Calculated properties

compound, system, functional, remark, result
"HF adsorbed on Cu(100), with half a layer of Cl in fourfold hollows (c(2×2))", "molecular adsorption, coverage 0.99 nm⁻²", r2SCAN+rVV10, not checked against measurements, binding energy to the surface (negative if bound) -0.17 eV
Ta(NMe2)5 adsorbed on bare rutile TiO2(110), "molecular adsorption, coverage 0.87 nm⁻²", HSE06-D3//r2SCAN+rVV10, "not checked against measurements; the gap nearly closes, so it's sensitive to the cell and method; depends on the slab's thickness", binding energy to the surface (negative if bound) -1.45 eV
Ti(OiPr)4 adsorbed on β-Si3N4(0001) with 6.0 F and 6.0 NH per nm², "coverage 0.67 per nm², intact", RPBE-D3//r2SCAN+rVV10, not checked against measurements, binding energy to the surface (negative if bound) -0.96 eV
"TaF5(ads) on a-Al2O3, OH site density 7.2 /nm²", "molecular adsorption, coverage 0.90 nm⁻²", r2SCAN+rVV10, "not checked against measurements; one small patch, and a learned potential made the glass; counts from the monomer, though the vapour can be largely dimers; the surface is metastable, as it has a lower form; a bond of the surface opens", binding energy to the surface (negative if bound) -2.53 eV
SiH3N(C(CH3)(NCH3))(CH3) adsorbed on Ni/Si-terminated NiSi(010) (axes b < a < c), -, optB88-vdW//rev-vdW-DF2, the same calculation in rev-vdW-DF2 missed its lab check, "ΔE_ads (negative for stable adsorption) -1.97 eV; reaction energy of formation from gaseous CH4, NH3, SiH4 and H2 2.20 eV"
"SiCl4 on dehydrated amorphous SiO2 with strained, exposed Si and 1.4 free OH/nm²", "molecular adsorption, coverage 0.69 nm⁻²", r2SCAN+rVV10, "this method missed its lab check; one small patch, and a learned potential made the glass; the surface is metastable, as it has a lower form; at best metastable, as a reacted form is lower in r2SCAN+rVV10", binding energy to the surface (negative if bound) -0.56 eV
NH3 adsorbate on Si(111) with a complete Si–H termination layer, "molecular adsorption, coverage 0.87 nm⁻²", CCSD(T)-corrected RPA+rSE//r2SCAN+rVV10, not checked against measurements, binding energy to the surface (negative if bound) -0.12 eV
Si2H6 adsorbed on Rh(111) precovered with 9.9 Si per nm², 1.01 nm² cell, rev-vdW-DF2, this method missed its lab check on clean surfaces, ΔE_ads (negative for stable adsorption) -0.38 eV
NEt3 adsorbed on bare monoclinic WO3(001), "coverage 0.92 per nm², intact", RPBE-D3//r2SCAN+rVV10, -, binding energy to the surface (negative if bound) -0.89 eV
Zr(NMe2)4 adsorbed on bare Ni(111), "molecular adsorption, coverage 1.20 nm⁻²", r2SCAN+rVV10, this method missed its lab check, binding energy to the surface (negative if bound) -3.14 eV
atomic O adsorbed on a-Ta2O5 with 4.7 OH nm⁻², coverage of 0.79 nm⁻², ωB97M-V//r2SCAN+rVV10, "not checked against measurements; one small patch, and a learned potential made the glass; the surface is metastable, as it has a lower form; a bond of the surface opens", binding energy to the surface (negative if bound) -2.01 eV; energy of adsorption from half an isolated O2 molecule 0.66 eV
O2 adsorbed on the (0001) face of ruthenium with an existing adlayer of 2.5 acac/nm², "1.59 nm² cell, acac: acetylacetonate", rev-vdW-DF2, this method missed its lab check on clean surfaces; an adsorbed state may be short-lived, ΔE_ads (negative for stable adsorption) -2.64 eV
"atomic H adsorbed on chlorinated monoclinic HfO2(-111), with 2.3 terminal Cl and 6.9 bridging Cl per nm²", coverage of 0.76 nm⁻², HSE06-D3//r2SCAN+rVV10, not checked against measurements, binding energy to the surface (negative if bound) -0.79 eV; energy of adsorption from half an isolated H2 molecule 1.47 eV
cyclic CH2CH2CH2CHCH adsorbed on the Mo(110) surface, -, rev-vdW-DF2, this method missed its lab check, ΔE_ads (negative for stable adsorption) -1.84 eV; formation energy with CH4(g) and H2(g) as reference states 2.97 eV
"OH on unpassivated, bare Ir(111)", "molecular adsorption, coverage 0.98 nm⁻²", RPBE, the same calculation in r2SCAN+rVV10 missed its lab check, binding energy to the surface (negative if bound) -2.23 eV
"CO2 on the bare In2O3(111) surface, bixbyite structure", "molecular adsorption, coverage 0.56 nm⁻²", HSE06-D3//r2SCAN+rVV10, -, binding energy to the surface (negative if bound) -0.92 eV